First-principles data

(001) GeNiPd surface (#129), 6.3 Å thin film by GGA-PBE -> density of states N(E) averaged over approximately EF ± 0.2 eV 0.131 states/eV per atom
(11-20) Hf4N3 surface (#160), 6.4 Å thin film by r²SCAN -> density of states N(E) averaged over approximately EF ± 0.2 eV 0.561 states/eV per atom
(110) Al2CuNi surface (#123), 4.1 Å thin film by GGA-PBE -> density of states N(E) averaged over approximately EF ± 0.2 eV 0.368 states/eV per atom
B2 ScCu (Pm-3m) by GGA-PBE -> density of states N(E) averaged over approximately EF ± 0.2 eV 0.698 states/eV per atom, avg. Fermi velocity vF 4.823 10⁵ m/s
SSeTi (#186), atomically thin sheet, 1-layer-thick film by vdW-DF2 -> density of states N(E) averaged over approximately EF ± 0.2 eV 0.239 states/eV per atom
SnTe4Zr (#10), atomically thin sheet, 1-layer-thick film by RPBE (remark: doubtful) -> density of states N(E) averaged over approximately EF ± 0.2 eV 0.305 states/eV per atom
(100) AuCoSi2 surface (#31), 7.0 Å thin film by GGA-PBEsol -> density of states N(E) averaged over approximately EF ± 0.2 eV 0.580 states/eV per atom
PtSe2Te2Zr (#6) by PBE+D3(BJ) -> density of states N(E) averaged over approximately EF ± 0.2 eV 0.154 states/eV per atom
BaTaS3 (P63/mmc) by GGA-PBE -> density of states N(E) averaged over approximately EF ± 0.2 eV 0.282 states/eV per atom
Ag3Au, (0001) slab, ca. 7 Å thick, outermost silver exchanged for platinum by PBE+SOC (remark: doubtful) -> density of states N(E) averaged over approximately EF ± 0.2 eV 0.787 states/eV per atom
(001) rock-salt SY surface, 10.9 Å thin film by GGA-PBEsol -> density of states N(E) averaged over approximately EF ± 0.2 eV 0.488 states/eV per atom
(11-20) GaHf surface (#187), 9.4 Å thin film by LDA -> density of states N(E) averaged over approximately EF ± 0.2 eV 0.885 states/eV per atom